First-principles data

Task: estimate the r2SCAN + transition-state theory with r2SCAN vibrations result for ZrAl in No. 63 (0.2 at.% excess Al) (remark: this method missed its lab check on diffusion in compounds; a lower path may exist).
Answer: local Arrhenius slope at 300 °C, as an activation energy, of the net-transport (not tracer) diffusivity of Al in the b direction 3.69 eV, log10 of the mass-transport (non-tracer) diffusion coefficient of Al along the b axis in cm²/s at 100 °C -50.6, log10 of the mass-transport (non-tracer) diffusion coefficient of Al along the b axis in cm²/s at 300 °C -33.2, log10 of the mass-transport (non-tracer) diffusion coefficient of Al along the b axis in cm²/s at 400 °C -28.4, pre-exponential factor of the net-transport (non-tracer) diffusion coefficient of Al along the b axis 0.2 cm²/s and activation volume of the non-tracer, net-transport diffusivity of Al in the [010] direction 0.21 atomic volumes

Task: estimate the PBEsol + transition-state theory with r2SCAN vibrations result for Pt₂Al₃ in No. 164 (0.2 at.% excess Pt) (remark: the same calculation in r2SCAN missed its lab check on diffusion in compounds; a lower path may exist).
Answer: activation energy for net-transport (non-tracer) diffusion of Al along the c axis at 300 °C 2.32 eV, lg D of Al parallel to c at 100 °C, mass-transport diffusivity rather than tracer diffusivity, D in cm² s⁻¹ -32.6, lg D of Al parallel to c at 300 °C, mass-transport diffusivity rather than tracer diffusivity, D in cm² s⁻¹ -22.2 and lg D of Al parallel to c at 400 °C, mass-transport diffusivity rather than tracer diffusivity, D in cm² s⁻¹ -19.1

Task: estimate the PBEsol + transition-state theory with r2SCAN vibrations result for titanium trialuminide in No. 139 (0.2 at.% excess Ti, D022 structure) (remark: the same calculation in r2SCAN missed its lab check on diffusion in compounds).
Answer: activation energy for net-transport (non-tracer) diffusion of Al in the basal plane at 300 °C 2.80 eV, base-10 logarithm of the in-plane (basal) diffusion coefficient of Al for net transport rather than tracer motion, in cm²/s, at 100 °C -39.4, base-10 logarithm of the in-plane (basal) diffusion coefficient of Al for net transport rather than tracer motion, in cm²/s, at 300 °C -26.2 and base-10 logarithm of the in-plane (basal) diffusion coefficient of Al for net transport rather than tracer motion, in cm²/s, at 400 °C -22.5

Task: estimate the RPBE + transition-state theory with r2SCAN vibrations result for Al₃Ni in No. 62 (0.2 at.% excess Ni) (remark: the same calculation in r2SCAN missed its lab check on diffusion in compounds; leaves out a mechanism that could be faster; a lower path may exist).
Answer: local Arrhenius slope at 300 °C, as an activation energy, of the net-transport (not tracer) diffusivity of Al in the b direction 1.63 eV, log10 of the mass-transport (non-tracer) diffusion coefficient of Al along the b axis in cm²/s at 100 °C -24.0, log10 of the mass-transport (non-tracer) diffusion coefficient of Al along the b axis in cm²/s at 300 °C -16.3 and log10 of the mass-transport (non-tracer) diffusion coefficient of Al along the b axis in cm²/s at 400 °C -14.2